compound, case, functional, remark, O K-edge absorption cross section at the 1st of 2 peaks [Mb], cross section at the 2nd of 2 maxima in the O K-edge NEXAFS [Mb]
amorphous InGaZnO4 (cooled at 270 K/ps), "O atom (neighbours Ga at 1.93 Å (which has 5 O), Zn at 2.03 Å (5 O), In at 2.12 Å (6 O), In at 2.28 Å (6 O)), defect-free, quenched sample 5, rearranged to a lower form, 1 eV broadening, energy scale calibrated to ZnO's measured peak", r²SCAN with a full core hole, not checked against measurements; a learned potential made the glass, 1.39, 0.75